Computed values

[r2SCAN] zinc-blende GaSb (F-43m), Na on Ga's site, charge -2, Na relaxed off the site, like an interstitial beside a vacancy: off-centre shift of sodium relative to the lattice site = 2.30 angstrom